compound, symmetry, system, theory, remark, "formation energy relative to that of P's most stable site (extreme Ti-rich limit, where a native defect costs no energy) [eV]", "formation energy relative to that of P's most stable site (extreme Si-rich limit, where a native defect costs no energy) [eV]", formation energy relative to that of P's most stable site (chemical potentials midway between their two extremes) [eV]
TiSi2, Cmcm, off-center P on Ti's site, DFT-r2SCAN, not checked against measurements, 4.75, 1.10, 2.92